Calculated properties

compound, theory, interface energy E_int [J m⁻²]
LaIr5/AlAs (001) stack, r²SCAN, -0.12
YCu5/AlAs (110) stack, r²SCAN, 0.45